| formula | symmetry | case | functional | remark | result |
|---|---|---|---|---|---|
| unpassivated 4H-SiC(11-20) | - | etch step XeF2(g) → F (on 1 Si) + XeF (on 1 C) (XeF2 breaking its Xe-F bond), 1.07 nm² cell | RPBE//r2SCAN+rVV10 | not checked against measurements | E(product) − E(separated reactants) -3.13 eV |
| ferroelectric orthorhombic HfO2 | - | (C_O–H_i) defect complex, charge +3, at a 3-fold site of O, C1 symmetry, local vibrational mode: the 5th highest of 5, mainly a stretch of O-C | DFT-r2SCAN | - | kinetic energy distribution (KED) fraction for the C atom in the defect 0.61; normalized kinetic energy distribution (KED) weight in the mode for a neighboring O atom 1.46 Å away from the defect's C 0.26; normalized kinetic energy distribution (KED) weight in the mode for a neighboring O atom 1.44 Å away from the defect's C 0.06; kinetic energy distribution (KED) fraction for the H atom in the defect 0.03 |
| unmodified aluminum (111) | - | ordered monolayer of the thiol C12H23F3S (R-SH → RS* + ½ H2, R = 12,12,12-trifluorododecyl), 4.15 molecules per nm², 2 per cell | BEEF-vdW on rev-vdW-DF2 geometries | this kind of calculation missed its lab check; such changes were mostly too negative; a thicker slab binds a little more weakly | coating-induced work function change 0.99 eV |
| bare Mo(110) | - | surface Mo atom (bonded to 10 Mo, and to O of the adsorbate; 0.1 Å above the adsorbate-free surface's top heavy atom; one of 2 alike) beside intact adsorbed Cr(CO)6, coverage 0.89 per nm² | r2SCAN on r2SCAN+rVV10 geometries | - | ground-state Bader charge of Mo 0.22 e; Mo Bader charge (core-hole state, incl. hole charge) -0.20 e |
| indium zinc oxide (amorphous, 2 In per 1 Zn) | - | O atom (bonded to 4 In; 3.55 Å from the defect) at an O vacancy holding two H (charge 0; as two H on metals; the missing O was bonded to 2 In and 2 Zn; nearest metals Zn at 2.1 Å, In at 2.3 Å, In at 2.5 Å, In at 3.0 Å and Zn at 3.3 Å) | LAK on r2SCAN geometries | such values missed their lab check; a learned potential made the glass; includes a lasting rearrangement of the glass; the sign means little, as η is near 1 | ¹⁷O quadrupolar coupling constant C_Q -1.20 MHz |
| α-cristobalite SiO2(101) with 4.9 single silanols per nm² | - | band of the antisymmetric deformation of CH3 bonded to Si (6 modes per cell) at the reacting site before the step O-SiMe3* + ZrCp(NMe2)3 → O-Zr(C5H5)(NMe2)2* + SiMe3(NMe2) (earlier: SiMe3(NMe2) binds at O-H and loses NMe2 as HNMe2), 1.6 nm² cell | r2SCAN+rVV10 | such values missed their lab check in r2SCAN+rVV10 | harmonic frequency ω of the band's lowest-frequency mode 1434 cm^-1; harmonic wavenumber of the highest mode in the band 1465 cm^-1; harmonic wavenumber ν̃ probed by a surface-normal electric field 1460 cm^-1; harmonic vibrational wavenumber for polarisation in the surface plane 1449 cm^-1 |
| freestanding (100)-oriented antipolar Pbca ZrO2 thin film with a thickness of 6 cation layers | - | indexed on a 10.1 × 5.3 × 5.1 Å cell, with 1 HF taken up on each face per 27 Å² cell | r2SCAN on r2SCAN+rVV10 geometries | not checked against measurements; the bare film is only metastable | E_ads per HF on the clean slab (negative if exothermic) -2.307 eV |
| θ-Al2O3 | C2/m | Ga on Al's site next to Si on Al's site, charge 0, spin 1/2, on the Al site with 4 O at a mean 1.77 Å and the Al site with 4 O at a mean 1.77 Å, about C1 symmetry, nucleus: O with 2 Al at 1.82 to 1.83 Å and 1 Ga at 1.84 Å, 3.34 Å from the atom with the most spin | DFT-HSE06 | this charge is never the stable one | atomic p spin population ρp (PAW sphere) 0.040 electrons |
| monoclinic Ga2O3 | - | (Be_Ga–Cl_O) defect complex, charge +1, spin 1/2, on the Ga site with 4 O at a mean 1.84 Å and the O site with 3 Ga at a mean 1.91 Å, about C1 symmetry, nucleus: Ga with 6 O at 1.91 to 2.10 Å, 2.1 Å from the atom with the most spin | r2SCAN on HSE06 geometries | the sign means little, as η is near 1 | ⁶⁹Ga quadrupole coupling constant 12.4 MHz |
| amorphous InGaZnO4 surface model (OH coverage = 6.9 nm⁻²) | - | band of the symmetric C-H stretch of CH2 bonded to C and Zn (one mode per cell) at the reacting site before the step O-H* + O-ZnEt* → (O)2Zn* + C2H6 (earlier: ZnEt2 binds at O-H and loses Et as C2H6), 1.2 nm² cell | DFT-PBEsol | such values missed their lab check in r2SCAN+rVV10; one small patch, and a learned potential made the glass | harmonic frequency 2953 cm^-1 |
| zinc-blende GaAs | #216 | As_i defect, net spin 0 μB at charge +1 and 1 μB at charge 0, in a metastable form at charge 0 | r2SCAN + one-dimensional multiphonon theory with HSE06 coupling | one vibration describes it poorly; other routes probably dominate; such values missed their lab check badly, and real capture can be far faster | direct multiphonon electron capture cross-section at 300 K, charge state +1 5.4e-19 cm² |
| a-InGaZnO (In:Ga:Zn = 2:1:3) | - | O atom (bonded to 1 Ga and 3 Zn; 2.15 Å from the defect) at an O vacancy (charge +2; the missing O was bonded to 2 Ga and 1 Zn; nearest metals Ga at 1.4 Å, Zn at 2.2 Å, Ga at 2.5 Å, Zn at 2.7 Å and Zn at 2.8 Å) | DFT-r2SCAN | such values missed their lab check; a learned potential made the glass; includes a lasting rearrangement of the glass | ¹⁷O quadrupolar coupling constant C_Q 3.02 MHz; EFG asymmetry parameter η 0.71 |
| TaN(100) (cubic, clean, distorted) | - | C atom (bonded to 2 H, C and Ga; one of 2 alike) of intact adsorbed GaEt3, coverage 0.65 per nm² | r2SCAN ΔSCF on r2SCAN+rVV10 geometries | its lab check passed, but had no case like this; the thin slab distorts; the surface is metastable, as it has a lower form; the slab is probably too thin, so it may be 0.4 eV off; the hole is probably overscreened in this small cell | C 1s binding energy (referenced to the Fermi level, calibrated to one measured line) 284.75 eV |
| bare AlN (10-10) substrate | - | N atom (in C9H17HfN2; bonded to 2 C and Hf, and to Al of the surface; one of 2 alike) of reacted HfCp(NMe2)3 (split into C9H17HfN2 (on Al and N) and C2H6N (on Al)), coverage 0.59 per nm² | r2SCAN+rVV10 | other products may be lower | N–C bond length 1.48 Å; N–Hf bond length 2.36 Å; length of the N-Al bond to the substrate 1.95 Å; height h above the top non-H atom of the adsorbate-free slab 2.0 Å |
| Ge DB with Ge_2O backbonding near the GeO2/Ge(001) interface | - | 0.9 Å into the Ge from interface 1, total charge -1, reaction: Ge-H → H in one of that atom's back bonds | DFT-r2SCAN | one path at one site in one model; a carrier stays in the bands, so the reacting atoms have another charge; not checked against measurements | activation barrier in the forward direction 1.32 eV; ETS − EFS 0.58 eV; ΔE_rxn 0.74 eV |
| amorphous In-Ga-Zn oxide (In:Ga:Zn = 2:1:1) | - | In atom (bonded to 5 O; 3.17 Å from the defect) at an O vacancy holding one H (charge -1; as H on metal; the missing O was bonded to 3 In and 1 Zn; nearest metals Zn at 1.7 Å, In at 1.9 Å, In at 2.0 Å, In at 2.4 Å and Ga at 3.7 Å) | LAK on r2SCAN geometries | such values missed their lab check, which had only other elements; a learned potential made the glass; it may ionize in a larger cell; metals trap two of the electrons, and in HSE06 such forms are almost never as stable as charge +1 | QCC C_Q for In-115 -199 MHz |
| Rh(EtCp)(chd) adsorbed on Rh(211) precovered with 1.1 (EtCp) per nm² | - | 1.78 nm² cell, chd: 1,3-cyclohexadiene | rev-vdW-DF2 | this method missed its lab check on clean surfaces; an adsorbate's ring lies on the surface, and has nearly left its metal | binding energy to the surface (negative if bound) -3.24 eV; ΔE_ads relative to the clean surface (positive = weaker adsorption) 0.39 eV |
| indium gallium oxide (amorphous, 1 In per 5 Ga) | - | O atom (neighbours Ga at 1.89 Å (which has 4 O), Ga at 1.92 Å (4 O), Ga at 1.96 Å (4 O); H at 2.20 Å; 1.86 Å from the defect) at an O vacancy holding one H (charge +1; as H on metal; the missing O was bonded to 3 Ga; nearest metals Ga at 1.8 Å, Ga at 1.9 Å, Ga at 2.2 Å, Ga at 3.6 Å and Ga at 3.8 Å) | HSE06 on r2SCAN geometries | such values missed their lab check; a learned potential made the glass | ¹⁷O quadrupolar coupling constant C_Q 6.08 MHz; EFG asymmetry parameter η 0.21 |
| C2H6 adsorbed on bare wurtzite ZnO(10-10) | - | coverage 0.75 per nm², intact | ωB97M-V//r2SCAN+rVV10 | - | ΔE_ads (negative means binding) -0.45 eV |
| adsorbate-free IrO2(110) | - | etch step *OH + *OH → *O + H2O(g) (H2O forming from OH and a neighbouring OH; once the site has reacted with 2 HCl), 1.20 nm² cell | transition-state theory on r2SCAN+rVV10 | not checked against measurements; the initial surface may have a lower form; the products lie above the transition state | base-10 logarithm of the rate constant over the barrier, in s⁻¹, at 25 °C -30.5; base-10 logarithm of the rate constant over the barrier, in s⁻¹, at 250 °C -11.3; base-10 logarithm of the rate constant over the barrier, in s⁻¹, at 600 °C -1.1 |
| beta-Si3N4 | #176 | (Hf_Si–Si_N) defect complex, charge -2, spin 1/2, on the N site with 3 Si at a mean 1.74 Å, about C1 symmetry, nucleus: Si with 1 N at 2.21 Å and 2 Si at 2.39 to 2.46 Å, part of the defect and with the most spin | DFT-HSE06 | the isotropic part lacks core polarization | ²⁹Si A-tensor principal component of least magnitude 50.2 MHz; ²⁹Si hyperfine parameter A2 (principal values ordered by magnitude) 57.9 MHz; ²⁹Si principal hyperfine coupling constant of largest magnitude -101 MHz |
| amorphous In-Zn oxide (In:Zn = 5:1) | - | In atom (neighbours O at 2.02, 2.14, 2.21, 2.22, 2.37 and 2.51 Å; nearest metal In at 3.25 Å; 4.41 Å from the defect) at an O vacancy with one H 2.5 Å away (charge 0; as H on metal; the missing O was bonded to 3 In and 1 Zn; the metals nearest to the vacant site are In at 2.0 Å, In at 2.4 Å, In at 2.5 Å, In at 2.5 Å and Zn at 3.7 Å) | LAK on r2SCAN geometries | a learned potential made the glass; it may ionize in a larger cell; this form is never the stable one in HSE06 | local s spin magnetization inside the PAW sphere 0.002 electrons; p-electron spin moment of the atom within its PAW sphere 0.001 electrons; d-orbital spin population in the atom's PAW sphere 0.001 electrons |
| trisilylamine adsorbed on Ge(100)-(2×1), with one OH and one H on each dimer, and every OH on the same side of the row | - | coverage 0.78 per nm², intact | ωB97M-V//r2SCAN+rVV10 | not checked against measurements; at best metastable, as a reacted form is lower in r2SCAN+rVV10 | ΔE_ads (negative means binding) -0.73 eV |
| indium gallium oxide (amorphous, 2 In per 1 Ga) | - | O atom (bonded to 2 In and 1 Ga; 2.59 Å from the defect) at an O vacancy holding one H (charge -1; as H on metal; the missing O was bonded to 1 In and 2 Ga; nearest metals In at 1.7 Å, Ga at 1.9 Å, Ga at 2.4 Å, In at 3.2 Å and Ga at 3.4 Å) | DFT-r2SCAN | not checked against measurements; a learned potential made the glass; it may ionize in a larger cell; metals trap two of the electrons, and in HSE06 such forms are almost never as stable as charge +1; without the cell's charged background, about 0.2 eV higher per unit of positive charge; with the core hole its sign may differ | ΔEB(O 1s, initial state) with respect to the pristine-film O average 0.03 eV; initial-state O 1s core-level binding energy shift relative to the same atom in the defect-free structure -0.11 eV |